Computed values

We ran DFT (LDA) on Ga2AlB2P5 (Cm) and found that its electron effective mass is 0.34 m_0.
When a (100) slab of B$_2$Ca$_2$O$_7$Si (P-42$_1$m) (7.1 Å thin film) is calculated with HSEsol, the calculated minimum direct energy gap is 6.064 eV.
We ran DFT-r2SCAN on CuGeNiSiSr$_2$ (Pmm2) and found that its average DOS within approximately ±0.4 eV of the Fermi level is 0.547 states/eV per atom.
We ran DFT (LDA) on a sheet of InTe (R-3m) (2 layers) and found that its direction-averaged hole mass m$_h$ (harmonic mean) is 1.662 m_0.
We ran DFT-PBEsol on a (010) slab of GeIn$_2$Te$_6$ (C2/c) (13.4 Å thin film) and found that its vacuum work function is 4.78 eV.
When a neutral Pd vacancy (site 1 of 2) in CrPtPd6 (P4/mmm) (32-atom cell) is calculated with r²SCAN+rVV10, the average DOS within approximately ±0.4 eV of the Fermi level is 1.219 states/eV per atom, the spin polarization ratio near the Fermi energy is 37.70 % and the largest atomic spin magnetic moment is 3.507 μ_B.
When a (001) slab of ordered Sc$_{0.4}$In$_{0.2}$Ga$_{0.4}$N (C2/m) (9.9 Å thin film) is calculated with PET-OMat-S (machine-learned potential), the surface energy σ is 1.61 J m⁻².
When a (0001) slab of AsFr$_3$ (P6$_3$/mmc) (17.0 Å thin film) is calculated with DFT-PBEsol, the average DOS within approximately ±0.2 eV of the Fermi level is 0.661 states/eV per atom.
When the (10-10) surface of CaMgAl (P-62m) (13.5 Å film) is calculated with WC (remark: doubtful), the average DOS within approximately ±0.2 eV of the Fermi level is 0.612 states/eV per atom.
When ordered Ba$_{0.25}$Ca$_{0.75}$ZnSn (Cm) is calculated with DFT-PBEsol, the average DOS within approximately ±0.4 eV of the Fermi level is 0.182 states/eV per atom.
We ran DFT-r2SCAN on Ca$_7$In$_3$O$_2$ (Cmmm) and found that its average DOS within approximately ±0.4 eV of the Fermi level is 0.302 states/eV per atom.
When ordered Sn$_{1.5}$Ge$_{1.5}$N$_4$ (Imm2) is calculated with SevenNet-l3i5+D3(BJ) (machine-learned potential), the G$_{VRH}$ is 94.27 GPa, the VRH Young's modulus is 242.7 GPa, the ν (Hill average) is 0.287, the Vickers hardness (empirical model) is 14.23 GPa, the polycrystalline longitudinal sound velocity is 6.761 km/s and the transverse elastic wave velocity in the polycrystal is 3.693 km/s.
When a neutral vacant zirconium site (Va$_\text{Zr}$) in Rh$_6$VZr (P4/mmm) (32-site supercell) is calculated with mBEEF, the average DOS within approximately ±0.4 eV of the Fermi level is 0.832 states/eV per atom.
We ran BEEF-vdW on a (110) slab of BaSn$_2$Te$_3$ (Pmc2$_1$) (12.3 Å thin film) and found that its electron affinity (EA) is 4.28 eV.
When a (010) slab of M-type gadolinium tantalate (5.5 Å thin film) is calculated with DFT-PBEsol, the surface energy σ is 1.39 J m⁻².
We ran DFT (LDA) on a neutral vacant mercury site (VHg) in HgP$_2$ (P-3m1) (supercell of 27 atoms, under phosphorus-rich conditions) (remark: doubtful: it includes the strain energy of another functional's geometry) and found that its formation energy E$_f$ is 0.68 eV.
When a neutral vacant selenium site (VSe) (site 1 of 4) in Pt$_3$Se$_8$Sn (P-3m1) (36-site supercell) is calculated with optB88-vdW, the average DOS within approximately ±0.4 eV of the Fermi level is 0.230 states/eV per atom.
We ran N12 on a (100) slab of MgN$_4$WZn$_2$ (I-42m) (9.4 Å thin film) (remark: doubtful: it includes the strain energy of another functional's geometry) and found that its surface energy σ is 2.14 J m⁻².
We ran DFT-PBEsol on Si substituting for Al (site 4 of 6) in Al3AsSb2 (Pm) (1 in 12) and found that its energy of substitution is 1.39 eV.
We ran DFT-PBEsol on ordered Zn$_{0.5}$Cd$_{0.5}$SnO$_3$ (R3) and found that its direction-averaged hole mass m$_h$ (harmonic mean) is 2.063 m_0, its G$_{VRH}$ is 73.25 GPa, its VRH Young's modulus is 192.7 GPa, its max. Γ phonon freq. (computed cell) is 672.2 cm-1, its alloy formation enthalpy from the R3c parent compounds ZnSnO$_3$ and CdSnO$_3$ is 12.80 meV per atom and its ν (Hill average) is 0.315.
When a (100) slab of Mg$_8$Pd$_2$Sn$_3$ (Cmmm) (4.3 Å thin film) is calculated with DFT-HSE06, the calculated band gap is 0.00 eV.
We ran DFT-r2SCAN on a neutral vacant aluminum site (VAl) (site 1 of 2) in Al$_2$O$_6$SnZn (R3) (40-site supercell) and found that its M$_{tot}$ per cell is 3 μ_B and its largest atomic spin magnetic moment is 0.484 μ_B.
When a (010) slab of As$_2$In$_5$NP$_2$ (Cm) (8.2 Å thin film) is calculated with r²SCAN+rVV10+SOC (remark: doubtful: it includes the strain energy of another functional's geometry), the surface energy σ is 0.74 J m⁻².
When In substituting for Bi in NiBiTe (P3m1) (1 in 9) is calculated with DFT-PBEsol, the energy of substitution is 0.19 eV.